When the reaction PH3(g) → PH2* + H* (dissociative adsorption) at the two atoms of one dimer (bare Si and bare Si) on biaxially strained (−1.5%) clean Si(001)-(2×1) (periodic surface cell, 2.29 nm²) is calculated with r²SCAN+rVV10, the zero-point correction to the activation barrier (from the adsorbed state) is -0.10 eV, the zero-point correction to the transition-state energy (relative to the separated reactants) is 0.00 eV, the zero-point correction to the adsorption energy before reaction is 0.10 eV and the zero-point correction to the reaction energy (from the separated reactants to the product) is 0.06 eV.
When bulk InP (F-43m) in which Bi substitutes for 6.25% of the P (N_Bi = 1.2×10²¹ cm⁻³) (periodically arranged neutral impurities, cell dimensions from r2SCAN+rVV10 for the undoped crystal, no spin-orbit interaction) is calculated with LAK on r²SCAN geometries (remark: not checked against measurements), the calculated band gap of the undoped host is 1.598 eV and the calculated gap between the doped cell's filled and empty bands (at the sampled k-points) is 1.373 eV.